Sc3Hf3FeTe2 (Amm2) was studied in MACE-MPA-0 (machine-learned potential), where its Hill shear modulus equals 36.58 GPa, its E$_{VRH}$ equals 94.61 GPa, its highest phonon frequency at q = 0 for the cell used in the calculation equals 188.9 cm-1, its Poisson's ratio (Voigt–Reuss–Hill average) equals 0.293, its polycrystalline P-wave velocity equals 3.849 km s⁻¹ and its polycrystalline shear wave velocity equals 2.082 km s⁻¹.
Ti$_{3}$O$_{2}$ (R-3c, #167) was studied in MACE-MPA-0 (machine-learned potential), where its V/N equals 11 Å³/atom.